r2SCAN meta-GGA gives cerium-doped R3m InGaZnO4 with a dopant concentration of 1.4×10²¹ cm⁻³ (11.1% of the gallium sites) (gallium and zinc occupying different crystal layers, neutral dopant superlattice, r2SCAN cell parameters of the undoped host, SOC excluded) (remark: not checked against measurements; dopant states pin the Fermi level, so the carrier count is an estimate) a magnetic moment per dopant of 0.86 μB, a magnetic moment on Ce of 0.59 μB and a magnetic moment on Ce's neighbors of -0.04 μB.
RPBE gives a regular Hf-O bond near the interface of HfO2/nitrided SiO2 on Si(001) (1.1 Å into the amorphous SiO2 from interface 2, the first interface of SiO2 with HfO2, total charge 0, reaction: Hf-O + H2O → Hf-OH + H-O) (remark: one path at one site in one model; no saddle lies above both ends; not checked against measurements) an energy of the transition state relative to the neutral site alone and H2O in the gas of 2.62 eV.
PBEsol (partly with r²SCAN force constants) + T-matrix and Boltzmann transport predicts that a C dopant on a Sn site in rutile tin dioxide (charge state 0, off-center C resembling a vacancy-interstitial pair, defect density 1e20 cm⁻³) (remark: the same calculation in r2SCAN missed its lab check) has a mean phonon-defect scattering rate from the force-constant change alone (1.5 THz) of 11 ns⁻¹, a mean phonon-defect scattering rate from the force-constant change alone (2 THz) of 57 ns⁻¹, a mean phonon-defect scattering rate from the force-constant change alone (3 THz) of 150 ns⁻¹, a mean phonon-defect scattering rate from the force-constant change alone (4 THz) of 170 ns⁻¹, a mean phonon-defect scattering rate from the force-constant change alone (6 THz) of 160 ns⁻¹ and a mean phonon-defect scattering rate from the force-constant change alone (8 THz) of 140 ns⁻¹.
r²SCAN+rVV10 gives a supported Rh_5 cluster on 1L SnS2 (1T polytype) (lowest-energy flat-lying configuration) (remark: the flat form isn't level) a shortest Rh-Rh distance within the cluster of 2.55 Å, a shortest distance to a surface S atom of 2.18 Å, a net Bader charge on the cluster of 0.83 e, a net Hirshfeld spin moment on the cluster of 0.9 μB and an adhesion energy against the free cluster frozen in this shape (positive if bound) of 10.69 eV.
r²SCAN-D4//ωB97X-D3(BJ) predicts that the gas-phase dissociative ionization e⁻ + Te(iPr) → Te + iPr⁺ + 2 e⁻ (remark: not checked against measurements; a structure keeps a stray imaginary mode) has a thermochemical threshold energy at 0 K of 9.33 eV.
transition-state theory on r²SCAN+rVV10 gives the reaction O-H* + Ru(EtCp)2 → O-Ru(EtCp)* + EtCpH (Ru(EtCp)2 = bis(ethylcyclopentadienyl)ruthenium) at a full inhibitor layer of aniline (bound by aniline + OH* → C6H6N* + H2O; 4.5 per nm²), less one molecule per cell, on a-Al2O3 with a surface OH coverage of 7.2 per nm² (1.11 nm² surface unit cell, gas-phase pressure of 10 Pa) (remark: not checked against measurements; a surface atom is drawn up, over an unknown barrier; crowded by its periodic images; from a constrained structure, not a true saddle; one patch of a glass that a learned potential made; the slab has a lower form; with estimated vibrations) a log10 of the prefactor of the reaction from the adsorbed state in s⁻¹ (250 °C) of 11.9 and a log10 of the rate constant of the reaction from the adsorbed state in s⁻¹ (250 °C) of -33.6.
BEEF-vdW on rescaled rev-vdW-DF2 geometries predicts that Ru in place of one Co atom 4.0 Å below the ferromagnetic Co(0001) surface (remark: the same calculation in rev-vdW-DF2 missed its lab check on pure metals) has a substitution energy (Ru taken from solid Ru, Co returned to ferromagnetic solid Co) of 0.70 eV.
PBE0-D3(BJ)//ωB97X-D3(BJ) predicts that the gas-phase dissociative electron attachment e⁻ + GeF4(NMe3) → GeF3(NMe3) + F⁻ (remark: not checked against measurements) has a thermochemical threshold energy at 0 K of 1.84 eV.